DFT-r2SCAN gives an O atom (bonded to 1 In and 2 Ga; 3.63 Å from the defect) at interstitial H (charge -1; as a hydroxyl; nearest metals Ga at 2.5 Å, In at 2.6 Å, Zn at 2.8 Å, In at 3.0 Å and In at 3.1 Å) in amorphous InGaZnO4 of low density (5.24 g/cm³) (remark: such values missed their lab check; a learned potential made the glass; metals trap two of the electrons, and in HSE06 such forms are almost never as stable as charge +1) an oxygen-17 quadrupolar coupling C_Q of 5.30 MHz and an EFG asymmetry parameter η of 0.47.